Calculations on indium- and lanthanum-codoped wurtzite AlN, with 12.5% and 12.5% of cation sites occupied, respectively (fully relaxed, single Al₃₆In₆La₆N₄₈ SQS) with r2SCAN+rVV10 yield a mean Bader charge of Al of 2.49 e, a mean Bader charge of La of 1.80 e, a mean Bader charge of In of 1.54 e and a mean Bader charge of N of -2.28 e.
With LAK on r2SCAN geometries, we obtain for an In atom (with a share of the trapped electrons; neighbours O at 2.15, 2.19 and 2.35 Å; H at 2.09 Å; nearest metal In at 2.75 Å; 1.44 Å from the defect) at an O vacancy holding one H (charge -1; as H on metal; the missing O was bonded to 3 In; nearest metals In at 1.4 Å, In at 2.1 Å, In at 2.3 Å, Zn at 2.9 Å and Zn at 3.3 Å) in amorphous In-Ga-Zn oxide (In:Ga:Zn = 4:2:3) (remark: such values missed their lab check, which had only other elements; a learned potential made the glass; it may ionize in a larger cell; metals trap two of the electrons, and in HSE06 such forms are almost never as stable as charge +1) a quadrupole coupling C_Q of ¹¹⁵In of 190 MHz and a field-gradient asymmetry η of 0.57.
With LAK on r2SCAN geometries, we obtain for an O atom (bonded to 1 Ga and 2 Zn; 2.94 Å from the defect) at an O vacancy holding one H (charge +1; as H on metal; the missing O was bonded to 2 Ga and 1 Zn; nearest metals Ga at 1.8 Å, Ga at 1.9 Å, Zn at 2.6 Å, Zn at 3.0 Å and Zn at 3.2 Å) in low-density amorphous InGaZnO₄ (5.24 g/cm³) (remark: such values missed their lab check; a learned potential made the glass) a quadrupole coupling C_Q of ¹⁷O of 3.29 MHz.
Calculations on InMe3 adsorbed on diamond(100)-(2×1), with one H on each dimer atom (adsorbed without dissociation, 0.99/nm²) with r2SCAN+rVV10 yield a deformation energy of the surface of 0.00 eV, a deformation energy of the adsorbate of 0.01 eV, an interaction energy of the deformed adsorbate and surface of -0.52 eV and a nonlocal dispersion term of the adsorption energy of -0.36 eV.
Calculations on gaseous Ga(OiPr) (name: isopropoxogallium) with ωB97M-V//ωB97X-D3(BJ) (remark: not checked against measurements) yield a vertical ionization energy of 9.10 eV and an adiabatic ionization energy of 8.85 eV.
Calculations on a-HfO₂ (6.7 OH/nm²) with 0.8 HF/nm² adsorbed (surface area of 1.20 nm² per cell) with HSE06//r2SCAN+rVV10 (remark: a rebuilt layer, which a real surface needn't reach; one patch of a glass that a learned potential made) yield a highest occupied level of the slab (relative to vacuum) of -6.34 eV and a lowest unoccupied level of the slab (relative to vacuum) of -1.10 eV.
With r2SCAN ΔSCF on r2SCAN+rVV10 geometries, we obtain for a surface O atom (bonded to 2 Si, and to Mo of the adsorbate; 0.8 Å below the adsorbate-free surface's top heavy atom; one of 2 alike) beside reacted Mo(NMe2)4 (split into C6H18MoN3 (on O) and C2H6N (on Si)) on SiO₂ (amorphous, dried, strained and exposed Si, free OH: 1.4/nm²) (areal coverage of 0.69 per square nanometer) (remark: its lab check passed, but had no case like this; one small patch, and a learned potential made the glass; the surface is metastable, as it has a lower form; other products may be lower) an initial-state part of the O 1s shift (relative to the substrate's own line) of 0.35 eV.
With r2SCAN+rVV10, we obtain for trimethyl(pyrrolidino)silane adsorbed on bare Cu2O(111) (adsorbed without dissociation, 0.81/nm²) (remark: not checked against measurements) an adsorption energy (negative if bound) of -1.65 eV.
With RPBE on PBEsol geometries, we obtain for Ru_Cu at the 1/2⟨110⟩ edge dislocation in Cu [Fm3̄m] (b = 1/2⟨110⟩, line direction ⟨112⟩, slip plane (111), defect spacing of 8.7 Å along the line) (remark: the same calculation in r2SCAN missed its lab check) a binding energy to the dislocation (positive if they attract) of -0.01 eV.
Calculations on substitutional S at the Ir site 0.6 Å below the Si-terminated IrSi(011) surface (axis convention b < a < c, S relaxes away from the substitutional site) with r2SCAN+rVV10 on rescaled rev-vdW-DF2 geometries (remark: the same calculation in rev-vdW-DF2 missed its lab check on pure metals; reference state: a whole plane shifted sideways, so it may depend on the slab's size) yield a segregation energy (from the like site 3.5 Å deep, negative if this site is favored) of -1.98 eV.
With DD-RSH-CAM, we obtain for Pt on Mg's site in MgO [Fm-3m] (remark: spin-orbit coupling matters here, and is left out; less sure for a partly filled d or f shell; the host's gap may be too wide) a transition level above valence band (+2/+1) of 3.86 eV, a transition level below conduction band (+2/+1) of 4.67 eV, a transition level above valence band (+1/0) of 4.36 eV, a transition level below conduction band (+1/0) of 4.17 eV, a transition level above valence band (0/-1) of 6.23 eV and a transition level below conduction band (0/-1) of 2.29 eV.
Calculations on the Hᵢ–Zr_{Al} pair in alpha-Al₂O₃ (charge -2, C3 symmetry, local vibrational mode: the 2nd highest of 2, a bend or wag of H across its bonds to Al and Zr, 2-fold degenerate) with r²SCAN yield a share of the mode's kinetic energy (on the defect's H) of 0.91.